Simulation summary

Within r2SCAN+rVV10, the etch step Br2(g) → Br (on a further H) + Br (on a further Si), with the surface's Si-Si and Si-H parted, which frees HBr (the first reaction of Br2 near the Si-Si back bond of (*Si)2SiBr2; once the site has reacted with 1 HBr) on Si(111) covered by 1 ML H (one per top Si atom) (simulation cell with a 1.15 nm² cross-section parallel to the surface) is found to have a Br–Br distance at the saddle point, bond broken by the reaction of 2.69 Å and a lower bound on the barrier's imaginary frequency along the reaction coordinate at the transition state of 312 cm^-1.